| compound | symmetry | system | method | remark | result |
|---|---|---|---|---|---|
| TiRuRhIn | No. 216 | - | r²SCAN | - | lattice constant a 6.264 Å; density 9.909 g/cm³; mean distance to the nearest neighbour 2.712 Å; shortest distance between two atoms 2.712 Å |
| CoNi2AgAl4 | No. 123 | neutral nickel on the silver site, relative to the pure elements, supercell of 32 atoms | GGA-PBEsol | - | formation energy -1.1 eV |
| Ca2VO4 | No. 55 | (010) slab, thickness t = 4.6 Å | LDA+U | - | largest spin moment on one atom 1.036 μB |
| InGa4P2As3 | No. 119 | (100) slab, thickness t = 4.0 Å | HISS | - | calculated smallest direct gap 2.455 eV |
| MnSnSb2O8 | No. 65 | neutral manganese on the antimony site, relative to the pure elements, supercell of 24 atoms | HSE06 | not the ground state; doubtful: it includes the strain energy of another functional's geometry | formation energy -0.1 eV |
| Ta6Mo5Co | No. 71 | (001) slab, thickness t = 20.2 Å | HISS | - | work function 4.9 eV |
| Sc3Pt2Ga3 | No. 189 | (10-10) slab, thickness t = 12.2 Å | HSE12 | doubtful | work function 3.6 eV |
| Zr4RhGa | No. 97 | (100) slab, thickness t = 6.6 Å | r²SCAN | - | work function 3.4 eV |